Pd2Al3 in P-3m1, #164, D5₁₃ lattice, sheared in [0001] on (11-20) with the cell free to relax all other stresses; RPBE (remark: the same calculation in r2SCAN missed its lab check; the indices depend on the axes' setting, which may be turned 180° about c from the usual one); theoretical shear strength at the first true-stress peak 7.38 GPa